First-principles data

Crystal	Case	Functional	Remark	Smallest bonded W–W distance [Å]	Length of the longest tungsten–tungsten bond [Å]	Bond length between surface W and adsorbate O [Å]
bare W(110) slab	surface W atom (bonded to 10 W, and to O of the adsorbate; 0.1 Å above the adsorbate-free surface's top heavy atom; one of 2 alike) beside intact adsorbed W(CO)6, surface coverage 0.88 nm⁻²	r²SCAN+rVV10	partly dissociated, with a bond stretched by over 18%; at best metastable, as a reacted form is lower	2.69	3.19	2.37